Computed values

Al2CS in I-42d by r²SCAN -> magnetic moment 0.00 μ_B/atom
Ruddlesden-Popper Sr3Cr2O7 by r²SCAN -> magnetic moment 0.00 μ_B/atom
Sr2AlO4 in I4/mmm by r²SCAN -> magnetic moment 0.14 μ_B/atom
Ca3Pd7As4 in No. 12 by r²SCAN -> magnetic moment 0.00 μ_B/atom
Y3Pt in No. 62 by r²SCAN -> magnetic moment 0.14 μ_B/atom
SmPt2Si2 in No. 129 by r²SCAN (remark: 4f moments left out) -> magnetic moment 0.00 μ_B/atom
BiMnO(AsO4) in No. 2 by r²SCAN+U -> magnetic moment 0.00 μ_B/atom
Ni2V8O15 in C2/c by r²SCAN -> magnetic moment 0.40 μ_B/atom
Ti2PdCu2 in No. 71 by r²SCAN -> magnetic moment 0.00 μ_B/atom
K3Mg2H7 in No. 139 by r²SCAN -> magnetic moment 0.00 μ_B/atom
Mn2FeNbO6 in R3 by r²SCAN+U -> magnetic moment 0.00 μ_B/atom
potassium hexachlorotantalate(IV) (K2TaCl6) in No. 139 by r²SCAN (remark: the magnetic order is undecided) -> magnetic moment 0.11 μ_B/atom
Nb3P2 in Pnma by r²SCAN -> magnetic moment 0.00 μ_B/atom
AcBiSe in I4/mmm by r²SCAN+rVV10 -> magnetic moment 0.00 μ_B/atom
SrAuO2 in No. 12 by r²SCAN -> magnetic moment 0.00 μ_B/atom
Mg2ZnAs2 in P21/m by r²SCAN -> magnetic moment 0.00 μ_B/atom
AgZnInTe3 in Cm by r²SCAN -> magnetic moment 0.00 μ_B/atom
Rb3TlF6 in No. 139 by r²SCAN -> magnetic moment 0.00 μ_B/atom
CoNi in P-6m2 by r²SCAN -> magnetic moment 1.28 μ_B/atom [expt.: Co0.5Ni0.5 (alloy, Fm-3m): saturation moment per atom 1.14 μB]
SrNiAl4Si2 in P4/mmm by r²SCAN -> magnetic moment 0.00 μ_B/atom
SeI3 in C2/m by optB86b-vdW -> magnetic moment 0.00 μ_B/atom
Sc3MgC4 in No. 71 by r²SCAN -> magnetic moment 0.00 μ_B/atom
CsAgP2O6 in No. 14 by HSE -> magnetic moment 0.00 μ_B/atom
Zn4BeS5 in I-4 by r²SCAN+rVV10 -> magnetic moment 0.00 μ_B/atom